Calculated properties

r²SCAN+rVV10 gives AgCd₃Cl₈ in C2/m a largest atom-resolved magnetic moment of 0.38 Bohr magnetons, a saturation magnetization of 0.00 T and an energy by which FM order is favored over the best competing order of -9 meV per magnetic atom.
HSE06 predicts that AgTiF₆ in P1̄ has a calculated Eg of 3.0 eV.